monoclinic HfO<sub>2</sub>(001) film with TaC(001) top and bottom electrodes, mean line of the regular Ta atoms inside the electrode in a stack by PBEsol on r2SCAN geometries (remark: one small model of the interface) -> standard deviation over atoms of the initial-state Ta 4f shift 0.02 eV
TaN(001)/amorphous HfO<sub>2</sub>/TaN(001) with an excess of 4.8 O atoms nm⁻², mean line of the regular Ta atoms inside the electrode in a stack by PBEsol on r2SCAN geometries (remark: one small model of the interface; the stack has a lower, rebuilt form) -> standard deviation over atoms of the initial-state Ta 4f shift 0.17 eV